The band of the umbrella of CH3 bonded to Si (3 modes per cell) at the reacting site after the step SiMe3(NMe2) → SiMe3* + NMe2* on θ_O = 0.5 ML on Mo(110), threefold hollow sites, (2×1) (cell area 1.1 nm²) was studied in r²SCAN+rVV10 (remark: such values missed their lab check in r2SCAN+rVV10; the product may have lower forms), where its ω_harm (lowest mode of the band) equals 1260 cm-1 and its maximum harmonic wavenumber among the band's modes equals 1271 cm-1. Within r²SCAN+rVV10, the band of the skeletal bend at C bonded to three C and Ru (the 3rd highest in wavenumber of 3 such; 2 modes per cell) at the reacting site after the step Ru(dmbd)(CO)3 → Ru(dmbd)(CO)2* + CO* (dmbd = 2,3-dimethylbutadiene) on clean W(110) surface (cell area 1.1 nm²) (remark: such values missed their lab check in r2SCAN+rVV10; the product may have lower forms) is found to have an ω_harm (lowest mode of the band) of 437 cm-1 and a maximum harmonic wavenumber among the band's modes of 447 cm-1. The band of the rock of CH3 bonded to N (the 3rd highest in wavenumber of 4 such; 2 modes per cell) at the reacting site after the step O-H* + SiMe2(NMe2)2 → O-SiMe(NMe2)2* + CH4 on amorphous SiO2 slab bearing 4.1 OH per square nanometer of surface (cell area 1.5 nm²) was studied in r²SCAN+rVV10 (remark: such values missed their lab check in r2SCAN+rVV10; one small patch, and a learned potential made the glass; the product may have lower forms), where its ω_harm (lowest mode of the band) equals 1161 cm-1 and its maximum harmonic wavenumber among the band's modes equals 1178 cm-1. Within r²SCAN+rVV10, the band of the umbrella of CH3 bonded to C (mixed with the bend of CH bonded to two C and O; 2 modes per cell) at the reacting site after the step O-AlMe(OiPr)* + H2O → O-Al(OH)(OiPr)* + CH4 (earlier: AlMe2(OiPr) monomer binds at O-H and loses Me as CH4) on amorphous InGaZnO4 slab bearing 6.9 OH per square nanometer of surface (cell area 1.2 nm²) (remark: such values missed their lab check in r2SCAN+rVV10; one small patch, and a learned potential made the glass; the product may have lower forms) is found to have an ω_harm (lowest mode of the band) of 1386 cm-1 and a maximum harmonic wavenumber among the band's modes of 1401 cm-1. Within r²SCAN+rVV10, the band of the bend of SiH bonded to three Si (4 modes per cell) at the reacting site before the step O-H* + O-MoO2Cl* → (O)2MoO2* + HCl (earlier: MoO2Cl2 binds at O-H and loses Cl as HCl) on OH/H-terminated Si(100)-(2×1) (one of each per dimer, all OH on the same side of the dimer row) (cell area 1.2 nm²) is found to have an ω_harm (lowest mode of the band) of 598 cm-1 and a maximum harmonic wavenumber among the band's modes of 629 cm-1. Within r²SCAN+rVV10, the band of the rock of CH3 bonded to Si (the higher in wavenumber of 2 such; 3 modes per cell) at the reacting site after the step SiMe3(NMe2) → SiMe3* + NMe2* on bare m-ZrO2(-111) (cell area 1.3 nm²) (remark: such values missed their lab check in r2SCAN+rVV10; the product may have lower forms) is found to have an ω_harm (lowest mode of the band) of 826 cm-1, a maximum harmonic wavenumber among the band's modes of 851 cm-1, a harmonic IR band position for out-of-plane polarization of 837 cm-1 and a harmonic vibrational frequency (E ∥ surface) of 846 cm-1. The band of the skeletal bend at CH bonded to two C and Ir (mixed with the bend of IrH bonded to 9 Ir; the 3rd highest in wavenumber of 3 such; 2 modes per cell) at the reacting site before the step C5H5* + H* → CpH (earlier: CpH dissociates at a bond to H) on clean Ir(111) surface (cell area 1.0 nm²) was studied in r²SCAN+rVV10 (remark: such values missed their lab check in r2SCAN+rVV10), where its ω_harm (lowest mode of the band) equals 403 cm-1 and its maximum harmonic wavenumber among the band's modes equals 426 cm-1. Within r²SCAN+rVV10, the band of the antisymmetric Mo-F stretch of F bonded to Mo (3 modes per cell) at the reacting site before the step O-MoF5* + H2O → O-MoF4(OH)* + HF (earlier: MoF6 binds at O-H and loses F as HF) on hydroxylated α-Al2O3(0001), with 15.3 bridging OH per nm² (1.4 nm² cell) (remark: such values missed their lab check in r2SCAN+rVV10; less sure, as it couples to atoms that were held) is found to have an ω_harm (lowest mode of the band) of 567 cm-1 and a maximum harmonic wavenumber among the band's modes of 628 cm-1. Within r²SCAN+rVV10, the band of the less bonded S-H stretch of hydrogen-bonded SH2 bonded to Zn (2 modes per cell) at the reacting site before the step S-H* + MoO2Cl2 → S-MoO2Cl* + HCl on H2S/zb-ZnS(110) (one molecule per top-layer Zn, 1/3 dissociated into SH and H) (cell area 1.2 nm²) is found to have an ω_harm (lowest mode of the band) of 2444 cm-1 and a maximum harmonic wavenumber among the band's modes of 2451 cm-1. The band of the C-H stretch of CH3 bonded to N (the 3rd highest in wavenumber of 4 such; 3 modes per cell) at the reacting site after the step Ti(NMe2)4 → Ti(NMe2)3* + NMe2* on clean Ru(0001) surface (cell area 1.0 nm²) was studied in r²SCAN+rVV10 (remark: such values missed their lab check in r2SCAN+rVV10; the product may have lower forms), where its ω_harm (lowest mode of the band) equals 2842 cm-1 and its maximum harmonic wavenumber among the band's modes equals 2875 cm-1.